{"formula": "Ag2InGaBr4I4", "sg": "P1", "xc": "r2SCAN", "ΔHf [eV per atom]": -0.8}
{"formula": "ZrTaAs2", "sg": "P-6m2, #187", "xc": "r²SCAN+rVV10", "ΔHf [eV per atom]": -0.8}
{"formula": "MgHgS2", "sg": "I41/amd", "xc": "GAM", "remark": "doubtful: it includes the strain energy of another functional's geometry", "ΔHf [eV per atom]": -0.3}
{"formula": "Sr4TeSe3", "sg": "R-3m, #166", "xc": "r²SCAN+D3(BJ)-ATM+SOC", "ΔHf [eV per atom]": -2.3}